Within DFT-r2SCAN, 2H-carborundum (wurtzite starting geometry) (remark: doubtful: it includes the strain energy of another functional's geometry) is found to have a relative total energy (P3m1 phase taken as zero) of -912.1 meV atom⁻¹.